First-principles data

* rhombohedral PtBa2I2 (R-3m): HSE theoretical smallest direct gap 2.77 eV, theoretical band gap with SOC 2.28 eV